Calculated properties

Within DFT-PBEsol, rhombohedral MgZn5O6 in R3 (remark: without LO-TO splitting) is found to have a maximum zone-center phonon frequency (no LO-TO splitting) of 536 1/cm.
Experiment gives In0.5Ga0.5As (alloy, F-43m) a band gap of 0.72 eV (polycrystal, 300 K, direct, n = 5e16 to 2.5e18 cm-3, photoconductivity). CuAu-I ordered In0.5Ga0.5As was studied in DFT-r2SCAN, where its computed energy gap equals 0.3 eV.
tetragonal NbSiC2 in P-4m2 was studied in DFT-PBE, where its volume per atom equals 12 Å³/atom.
Within DFT-PBE, orthorhombic Ta2O5 (tantalum pentoxide) in Cmmm ([100] axis strained by +1.6%, remaining dimensions unchanged) (remark: doubtful) is found to have an average electron effective mass of 0.42 m_0.
Ge5Si3 in Cm (+4.5% uniaxial strain along [100], other dimensions held) was studied in DFT-PBEsol (remark: doubtful), where its energy relative to the unstrained structure equals 21.07 meV atom⁻¹.
MgCdSeTe in Pmm2 was studied in DFT (LDA), where its wavenumber of the lowest-lying optical phonon at the Brillouin zone centre (negative if imaginary) equals 43.24 1/cm.
trigonal ordered In0.75Ga0.25Se in P3m1 (biaxially strained by -3% in the (0001) plane, cell otherwise fixed) was studied in PET-OMat-S+D3(BJ) (machine-learned potential), where its energy relative to the unstrained structure equals 15.60 meV atom⁻¹ and its average in-plane stress (tensile positive) equals -3.180 GPa.
tetragonal Al3PAs2 in I-4m2 was studied in PW91, where its volume per atom equals 23 Å³/atom.